Simulation summary

r²SCAN with HSE06 band edges gives antisite Sn on the Si sublattice (Sn_Si) in BaSnSi3O9 (space group P-6c2, No. 188) a N_unpaired (q = +1) of 1, a N_unpaired (q = 0) of 0.00, a N_unpaired (q = -1) of 1 and a N_unpaired (q = -2) of 0.00.